With HSE06 on r2SCAN geometries, we obtain for Ge-doped InSb (F-43m, 9.0×10²⁰ cm⁻³, 6.25% of In sites substituted) (periodic dopant array, charge state q = 0, cell fixed to the undoped r2SCAN+rVV10 lattice, no SOC) (remark: not checked against measurements; unreliable, as the coarse k-mesh may polarize the carriers falsely; its carriers are neither clearly free nor bound) a valence band edge spin splitting (minority minus majority) of 0.017 eV.